Computed values

Formula & Case & Theory & Remark & Result \\
\hline
F-43m CuI (110)/I-42d CuInTe2 (110) heterojunction & - & HSE06 hybrid DFT & not checked against measurements & hole barrier from CuI into CuInTe2 -0.40 eV; electron barrier from CuInTe2 into CuI 1.32 eV \\
Fm-3m SnF3 (100) with a Fm-3m VN (100) overlayer & - & r2SCAN+rVV10 & this method failed a lab check: work of separation & work per unit area to separate the interface into two free surfaces 0.65 J m⁻² \\
Pnnm FeAs2 (010) with a R-3c Ni3C (11-23) overlayer & - & r2SCAN+rVV10 & - & minimum interfacial distance 2.18 angstrom; interface dipole barrier 0.19 eV \\
HfO2 covered by crystalline NbRu, with 2 interfacial O atoms per nm² & - & r2SCAN meta-GGA & a learned potential made the glass; this method failed its lab check & effective work function of the metal on the dielectric 4.194 eV \\
Fm-3m ZrO2(111), distorted by relaxation, on P63/mmc Ru(0001) & - & r2SCAN+rVV10 & an idealized interface; this method failed its lab check & clamped-ion interfacial 1/C -1.5 m²/F; ΔEOT (frozen ions) -0.5 angstrom \\
F-43m TiPtSn (110) with a P6_3/mcm Ti5Si3 (10-10) overlayer & - & r2SCAN+rVV10 & - & minimum interfacial distance 2.60 angstrom; interface dipole barrier -0.76 eV \\
film of NbPd3 on GaAs (110) & - & r2SCAN meta-GGA & - & specific interfacial energy 0.63 J m⁻² \\
R-3m Ba3Nb2O8 (0001) with an I4_1/amd WB (001) overlayer & - & r2SCAN+rVV10 & this method failed a lab check: work of separation & work per unit area to separate the interface into two free surfaces 0.38 J m⁻² \\
HfO2 covered by crystalline MoNbC2, with 7 interfacial O atoms per nm² & - & r2SCAN meta-GGA & a learned potential made the glass & electrode work function (WF) after interface cleavage 5.425 eV \\
Fm-3m Co2FeGa(110) on R-3 CaSnO3(10-14) & - & r2SCAN+rVV10 with HSE06 band edges & this method failed a lab check: a barrier's change between two metals on one substrate & n-SBH 1.14 eV; p-SBH 3.66 eV \\
VTe2–MoS2 monolayer interface & - & r2SCAN+rVV10 & - & unrelaxed work of separation W_sep 0.285 J m⁻²; interlayer spacing at the contact 3.578 angstrom; contact work function 4.839 eV; change in vacuum level upon adsorption of the 2D material 0.114 eV \\
Al2O3 (11−20) (corundum type)/Cu3Au (111) interface & - & r2SCAN+rVV10 & this method failed a lab check: a work of adhesion's change between two substrates & reversible work per unit area to separate the interface into two free surfaces 1.27 J m⁻²; work of adhesion (capped at twice the metal surface energy) 1.27 J m⁻²; Young–Dupré contact angle 103 ° \\
Ir on amorphous HfSiO4 & - & r2SCAN meta-GGA & a learned potential made the glass & electrode work function (WF) after interface cleavage 5.172 eV; unrelaxed work of separation 0.923 J m⁻² \\
I-42d AgGaS2 (110) with a R-3m Bi (0001) overlayer & - & r2SCAN+rVV10 & this method failed a lab check: work of separation & work per unit area to separate the interface into two free surfaces 0.39 J m⁻² \\
F-43m BN (110) with a P-3m1 MgCl2 (0001) overlayer & - & r2SCAN+rVV10 & - & work per unit area to separate the interface into two free surfaces 0.23 J m⁻²; minimum interfacial distance 3.31 angstrom; interface dipole barrier -0.01 eV \\
film of Ni3Si on Si (100), with interfacial B & - & r2SCAN meta-GGA & - & specific interfacial energy 0.82 J m⁻² \\
Im-3m Mo (110) with a C2/m Ni3Sn4 (100) overlayer & - & r2SCAN+rVV10 & - & work per unit area to separate the interface into two free surfaces 3.38 J m⁻²; minimum interfacial distance 2.39 angstrom; work function difference (Ni3Sn4 minus Mo) -0.16 eV \\
bilayer InBr3 & - & r2SCAN+rVV10 & - & energy per unit area required to separate the layers 0.177 J m⁻²; interlayer shear stiffness 8.9 GPa/nm; z_min(upper-layer nuclei) − z_max(lower-layer nuclei) 3.206 angstrom \\
bilayer VCl3 & - & r2SCAN+rVV10 & - & energy per unit area required to separate the layers 0.205 J m⁻²; interlayer shear stiffness 11.3 GPa/nm; z_min(upper-layer nuclei) − z_max(lower-layer nuclei) 3.062 angstrom \\
I4/mmm Mn3Ga(112) on P-3m1 CaMg2Sb2(0001) & - & r2SCAN+rVV10 & - & minimum interfacial distance 2.71 angstrom; interface dipole barrier 1.26 eV \\
film of Rh2P on AlGaN2 (0001) & - & r2SCAN with HSE06 band edges & this method failed its lab check & n-SBH 1.85 eV; p-SBH 2.33 eV \\
R3m InSe (0001) with a Fm-3m Al (110) overlayer & - & r2SCAN+rVV10 & - & minimum interfacial distance 2.88 angstrom; interface dipole barrier -0.09 eV \\
Tl substituting for Ge or Si at the Si/Si0.75Ge0.25(001) interface & 0.83×10¹⁴ cm⁻² & r2SCAN meta-GGA & the alloy is an ordered stand-in & segregation energy from bulk Si0.75Ge0.25 0.02 eV; segregation energy relative to bulk silicon -0.09 eV \\
P-4m2 AlInAs2 (100) [zincblende (110)] contacted by Pm-3m LaB6 (111) & - & r2SCAN+rVV10 with HSE06 band edges & this method failed a lab check: a barrier's change between two metals on one substrate & n-SBH 0.66 eV; p-SBH 0.74 eV \\
I-42d SiO2 (100)/Fm-3m SrO (100) heterojunction & - & r2SCAN+rVV10 with HSE06 band edges & - & hole barrier from SiO2 into SrO -3.19 eV; electron barrier from SrO into SiO2 -0.14 eV \\
InGaAs (62.5% In)/InGaP (93.75% In) heterojunction on InP(001) & - & HSE06 + spin-orbit coupling & - & electron barrier from In0.625Ga0.375As into In0.9375Ga0.0625P 0.376 eV; hole barrier from In0.625Ga0.375As into In0.9375Ga0.0625P 0.453 eV; calculated band gap of In0.625Ga0.375As 0.536 eV; calculated band gap of In0.9375Ga0.0625P 1.365 eV \\
litharge-type SnO (001)/Ni (111) interface & - & r2SCAN+rVV10 with HSE06 band edges & - & n-SBH -0.16 eV \\
I-42d MgGeAs2 (001)/I-42d MgSiAs2 (001) heterojunction, coincidence cell 2 & - & r2SCAN+rVV10 with dielectric-dependent hybrid r2SCAN band edges & not checked against measurements & hole barrier from MgGeAs2 into MgSiAs2 0.20 eV; electron barrier from MgSiAs2 into MgGeAs2 -0.09 eV \\
fluorite-type SrF2 (111)/TiN (001) interface & - & r2SCAN+rVV10 & - & metal–substrate distance 2.12 angstrom \\
P4mm BaTiO3(110) on Pna21 CdP2(100) & - & r2SCAN+rVV10 with HSE06 band edges & - & hole barrier from BaTiO3 into CdP2 -2.46 eV; electron barrier from CdP2 into BaTiO3 -1.29 eV \\
AuGa on GaN(0001) & - & r2SCAN with HSE06 band edges & this method failed its lab check & n-SBH 1.14 eV; p-SBH 2.01 eV \\
film of TiSi2 on Si (100), with interfacial P & - & r2SCAN meta-GGA & - & specific interfacial energy 1.38 J m⁻² \\